Simulation summary

ordered Hf<sub>0.5</sub>Ti<sub>1.5</sub>P(100) (I4mm), film thickness 7.2 Å by r²SCAN => mean distance to the nearest neighbour 2.569 Å, distance between the film's outermost nuclei 5.800 Å, shortest distance between two atoms 2.487 Å
La<sub>3</sub>Al<sub>2</sub>Sn<sub>2</sub>(100) (Immm), film thickness 6.6 Å by r²SCAN => mean distance to the nearest neighbour 2.963 Å, distance between the film's outermost nuclei 4.612 Å, shortest distance between two atoms 2.571 Å
PdF<sub>4</sub>(100) (Fdd2), film thickness 6.9 Å by GGA-PBEsol => mean distance to the nearest neighbour 1.885 Å, distance between the film's outermost nuclei 6.680 Å, shortest distance between two atoms 1.843 Å
La2BiTe (I41/amd), (110) surface, 9.2 Å film by r²SCAN => mean distance to the nearest neighbour 3.211 Å, distance between the film's outermost nuclei 7.320 Å, shortest distance between two atoms 3.142 Å
α-NbPt<sub>3</sub>(100), film thickness 6.8 Å by r²SCAN => mean distance to the nearest neighbour 2.701 Å, distance between the film's outermost nuclei 4.638 Å, shortest distance between two atoms 2.671 Å
FeCo<sub>5</sub>(010) (Cmmm), film thickness 21.0 Å by r²SCAN => mean distance to the nearest neighbour 2.462 Å, distance between the film's outermost nuclei 19.57 Å, shortest distance between two atoms 2.434 Å
CaGa<sub>2</sub>Al<sub>2</sub>(100) (P4/nmm), film thickness 8.6 Å by r²SCAN => mean distance to the nearest neighbour 2.701 Å, distance between the film's outermost nuclei 6.908 Å, shortest distance between two atoms 2.518 Å
SrHgPb(11-20) (P6<sub>3</sub>mc), film thickness 5.0 Å by r²SCAN => mean distance to the nearest neighbour 3.050 Å, distance between the film's outermost nuclei 2.804 Å, shortest distance between two atoms 3.024 Å
Ti<sub>2</sub>Ag<sub>3</sub>(100) (P4/nmm), film thickness 8.3 Å by r²SCAN => mean distance to the nearest neighbour 2.776 Å, distance between the film's outermost nuclei 6.995 Å, shortest distance between two atoms 2.668 Å
MgGa2, (0001) film, about 10 Å thick, with Sn for the outermost Ga by GGA-PBEsol => mean distance to the nearest neighbour 2.754 Å, height between the outermost atoms 10.30 Å, distance from a replaced site to the nearest atom of the rest of the film 2.960 Å
SrCaAu<sub>2</sub>Ga<sub>2</sub>(11-20) (P-3m1), film thickness 4.6 Å by r²SCAN => mean distance to the nearest neighbour 2.724 Å, distance between the film's outermost nuclei 3.511 Å, shortest distance between two atoms 2.574 Å
MnAl<sub>5</sub>(10-10) (P6<sub>3</sub>22), film thickness 12.4 Å by GGA-PBEsol (remark: doubtful) => mean distance to the nearest neighbour 2.572 Å, distance between the film's outermost nuclei 11.24 Å, shortest distance between two atoms 2.371 Å